Calculated properties

At the r2SCAN-D4//ωB97X-D3(BJ) level, the exchange reaction CoCl₂(g) + Al(CH₃)₃(g) → Co(CH₃)Cl(g) + Al(CH₃)₂Cl(g) (remark: not checked against measurements) shows a H(products) − H(reactants) at 298 K of -3.4 kJ mol⁻¹.
At the ωB97M-V//ωB97X-D3(BJ) level, the gas-phase reaction of Ru(CO)₃ with Si₂H₆ giving the oxidative-addition product Ru(SiH₃)₂(CO)₃ (remark: this method missed its lab check on transition metals' reaction enthalpies) shows a H(products) − H(reactants) at 298 K of -211.9 kJ mol⁻¹, a Gibbs free energy of the products relative to the reactants at 100 °C and 1 bar of -150.4 kJ mol⁻¹, a Gibbs free energy of the products relative to the reactants at 200 °C and 1 bar of -133.3 kJ mol⁻¹, a Gibbs free energy of the products relative to the reactants at 300 °C and 1 bar of -116.2 kJ mol⁻¹ and a Gibbs free energy of the products relative to the reactants at 400 °C and 1 bar of -99.3 kJ mol⁻¹.
At the r2SCAN-D4//ωB97X-D3(BJ) level, the exchange reaction IrCl(CO)₃(g) + AlH(CH₃)₂(g) → IrH(CO)₃(g) + Al(CH₃)₂Cl(g) (remark: not checked against measurements) shows a H(products) − H(reactants) at 298 K of -107.3 kJ mol⁻¹.
According to RPBE//PBE0-D3(BJ), the gas-phase reaction Al(dmap)I2 → Al(CH3N(CH2)CH3)I2 + CH3CHO (dmap: 1-dimethylamino-2-propoxide) (remark: not checked against measurements) has a 298 K enthalpy of reaction of 186.1 kJ mol⁻¹.
According to r2SCAN-D4//PBE0-D3(BJ), the gas-phase reaction Al(CH3CH(CH2)CH3)2F → Al(CH3CH(CH2)CH3)(CH3)F + CH3CHCH2 (remark: not checked against measurements) has a 298 K enthalpy of reaction of 77.0 kJ mol⁻¹.
According to r2SCAN+rVV10//PBE0-D3(BJ), the gas-phase reaction RuOF2 → RuF2 + O (remark: not checked against measurements; a ground state's spin is unsure; spin-orbit coupling is treated only roughly) has a 298 K enthalpy of reaction of 446.8 kJ mol⁻¹.
According to ωB97M(2)//PBE0-D3(BJ), the gas-phase reaction TaH5 + H2S → TaH4(SH) + H2 (remark: not checked against measurements) has a molar enthalpy of reaction, Δ_rH_m, at 298 K of -142.4 kJ mol⁻¹.
According to ωB97M-V//ωB97X-D3(BJ), the exchange reaction TiCl₄(g) + AlI₃(g) → TiCl₃I(g) + AlClI₂(g) (remark: not checked against measurements) has a H(products) − H(reactants) at 298 K of 2.5 kJ mol⁻¹, a Gibbs free energy of the products relative to the reactants at 100 °C and 1 bar of -5.5 kJ mol⁻¹, a Gibbs free energy of the products relative to the reactants at 200 °C and 1 bar of -7.6 kJ mol⁻¹, a Gibbs free energy of the products relative to the reactants at 300 °C and 1 bar of -9.7 kJ mol⁻¹ and a Gibbs free energy of the products relative to the reactants at 400 °C and 1 bar of -11.8 kJ mol⁻¹.